{"formula": "ordered CdSnAs₀.₅Sb₁.₅", "sg": "C2", "xc": "WC", "remark": "doubtful: it includes the strain energy of another functional's geometry", "ΔHf [eV per atom]": 0.0}
{"formula": "WTi₃N₆", "sg": "Cmc2₁", "xc": "PET-OMAD-S (machine-learned potential)", "ΔHf [eV per atom]": -1.1}
{"formula": "AgGaSTe", "sg": "P3m1", "xc": "LDA", "remark": "doubtful: it includes the strain energy of another functional's geometry", "ΔHf [eV per atom]": 0.0}
{"formula": "ordered Ga₀.₂₅In₀.₂₅Al₀.₅N", "sg": "C2/m", "xc": "PET-OMat-S (machine-learned potential)", "ΔHf [eV per atom]": -0.5}
{"formula": "HfTi3C3Si", "sg": "R3m", "xc": "mBEEF", "remark": "doubtful: it includes the strain energy of another functional's geometry", "ΔHf [eV per atom]": -0.9}
{"formula": "CdAg₂GeS₃Te", "sg": "Pm", "xc": "HSE06", "ΔHf [eV per atom]": -0.4}
{"formula": "Zn₃Hg₂Mg₂S₇", "sg": "Cm", "xc": "r²SCAN", "ΔHf [eV per atom]": -0.9}
{"formula": "Sn₂VHfS₈", "sg": "P3m1", "case": "FM state", "xc": "r2SCAN+D3(BJ)", "remark": "doubtful: it includes the strain energy of another functional's geometry", "ΔHf [eV per atom]": -1.0}
{"formula": "AgMnSc₂C", "sg": "P4/mmm", "xc": "r²SCAN", "remark": "not the ground state; doubtful", "ΔHf [eV per atom]": -0.4}
{"formula": "Rb3AlF6", "sg": "I4/m", "xc": "HSE06", "ΔHf [eV per atom]": -3.3}
{"formula": "Fe₂LaSi₂N", "sg": "Cmmm", "xc": "GGA-PBEsol", "remark": "not the ground state", "ΔHf [eV per atom]": -0.6}
{"formula": "IrCo3", "sg": "P-6m2", "xc": "LDA", "remark": "not the ground state; doubtful: it includes the strain energy of another functional's geometry", "ΔHf [eV per atom]": 0.1}
{"formula": "RuCrTa₂", "sg": "P4/mmm", "xc": "RPA@r2SCAN", "ΔHf [eV per atom]": -0.3}
{"formula": "ordered LaCuAl₀.₅In₀.₅Ga₂", "sg": "Pmm2", "xc": "r2SCAN+rVV10+SOC", "ΔHf [eV per atom]": -0.6}
{"formula": "TiHfLaKO₆", "sg": "F4̄3m", "xc": "LDA", "ΔHf [eV per atom]": -3.5}
{"formula": "WPbS₂Se₂", "sg": "P3̄m1", "xc": "TM", "remark": "doubtful: it includes the strain energy of another functional's geometry", "ΔHf [eV per atom]": -0.1}